Calculated properties

r2SCAN ΔSCF on r2SCAN+rVV10 geometries gives a surface Zr atom (bonded to 6 O, and to N of the adsorbate; 1.6 Å below the adsorbate-free surface's top heavy atom) beside intact adsorbed 1,2,4-triazole on hydroxylated (-111) surface of monoclinic ZrO2 with 4.5 bridging OH groups per nm² (0.75 nm⁻² coverage) (remark: its lab check passed, but had no case like this; less sure for a transition metal in a compound) a core-level Zr 3d5/2 binding-energy shift (relative to the substrate's own line) of -0.22 eV, an initial-state part of the Zr 3d5/2 shift (relative to the substrate's own line) of -0.33 eV and a final-state (screening) part of the Zr 3d5/2 shift (relative to the substrate's own line) of 0.11 eV.